M'-yttrium tantalate was studied in RPBE (remark: doubtful: it includes the strain energy of another functional's geometry), where its total-energy difference E − E_P4̄m2 equals -241.6 meV per atom.
fergusonite lutetium tantalate (C2/c, #15) was studied in GGA-PBE, where its total-energy difference E − E_P4̄m2 equals -192.7 meV per atom.
Within GGA-PBE, SnHfO₄ (I4₁/a, #88) (remark: doubtful: it includes the strain energy of another functional's geometry) is found to have a total-energy difference E − E_P4̄m2 of -17.78 meV per atom.